Calculated properties

CF₂ on an otherwise clean Ru(101̄0) surface (coverage 1.09 per nm², intact) was studied in r²SCAN+rVV10 (remark: at best metastable, as a reacted form is lower in r2SCAN+rVV10), where its shortest bond from adsorbate F to surface Ru equals 2.38 Å, its shortest bond from adsorbate C to surface Ru equals 2.05 Å and its largest change in C-F bond length on adsorption equals 0.131 Å.